Simulation summary

At the transition-state theory on optB88-vdW//r2SCAN+rVV10 (no better than guessing on published processes) level, the initial uptake of bis(cyclopentadienyl)ruthenium after the inhibitor 3-hexyne (100 Pa; a full layer wherever it stays) on bare TiN(100) versus amorphous SiO$_2$ with 4.1 OH per nm² (precursor pressure at the surface 10 Pa) (remark: r2SCAN+rVV10 missed its lab check on sticking probabilities; first steps on ideal surfaces, not a film's selectivity; one patch of a glass that a learned potential made; the slab has a lower form; this approach missed its lab check on selectivity; uptake on TiN(100) is rough) shows an orders of magnitude in uptake-rate ratio, TiN(100) over SiO$_2$, at 150 °C of -14.6, an orders of magnitude in uptake-rate ratio, TiN(100) over SiO$_2$, at 250 °C of -12.6 and an orders of magnitude in uptake-rate ratio, TiN(100) over SiO$_2$, at 350 °C of -11.2.